crystal, symmetry, theory, remark, K/G, longitudinal speed of sound [km s⁻¹], shear wave velocity [km s⁻¹], Debye-averaged speed of sound [km s⁻¹], T_D [K], glass limit of κ_lat [W/mK]
monoclinic Mn6O11F, "C2, no. 5", r²SCAN+U, "metallic, and in good metals electrons carry most of the heat", 2.00, 8.44, 4.62, 5.16, 724, 2.2
orthorhombic KNOF2, "Pnma, no. 62", r2SCAN, -, 2.16, 3.69, 1.97, 2.20, 262, 0.68
orthorhombic barium hafnium sulfide, "Pnma, no. 62", r2SCAN, -, 2.04, 4.87, 2.65, 2.96, 303, 0.67
Sc2CoAl3, P63/mmc, r2SCAN, "metallic, and in good metals electrons carry most of the heat", 1.24, 7.64, 4.76, 5.25, 614, 1.5
monoclinic Zr2Pd4Pt, "C2/m, no. 12", r2SCAN, "metallic, and in good metals electrons carry most of the heat", 2.74, 4.82, 2.39, 2.68, 313, 0.82
Sc3Pd4In, P4/mmm, r2SCAN, "metallic, and in good metals electrons carry most of the heat", 3.31, 4.68, 2.17, 2.45, 280, 0.74
orthorhombic Sr3Ca4Ag4, "Immm, no. 71", r2SCAN, "metallic, and in good metals electrons carry most of the heat", 2.69, 3.21, 1.60, 1.80, 167, 0.35
orthorhombic Mg3RhCu, "Cmcm, no. 63", r2SCAN, "metallic, and in good metals electrons carry most of the heat", 2.06, 4.99, 2.71, 3.02, 356, 0.90